Computed values

compound	case	method	remark	mean ICOHP for Br-Sn pairs where the added Br binds to 2 Sn [eV]	ICOBI_avg (Br–Sn) for added Br with 2 Br–Sn bonds
Br-substituted rutile SnO$_2$(110) (initially bare, 2.3 O/nm² replaced, 2 Br per O)	periodic surface cell, 1.29 nm² in area	r²SCAN+rVV10	from a provisional projection; sensitive to the slab's thickness	-3.60	0.51